First-principles data

## polar o-Hf0.5Zr0.5O2 with 6.25% of the cations replaced by Ca and 3.12% of the O sites left vacant as compensation, (111) thin film, in-plane biaxial strain 0%, one Hf15Zr15Ca2O62 quasirandom supercell, homogeneous ferroelectric switching along the Pbcm path in which O²⁻ penetrates the cation planes
PBEsol results
remark: the same calculation in r2SCAN+rVV10 missed its lab check; real films switch at far lower fields
intrinsic coercive field for forward switching, from the steepest slope of the energy path: 18.8 MV/cm
intrinsic coercive field from the maximum slope of the switching path, backward: 18.1 MV/cm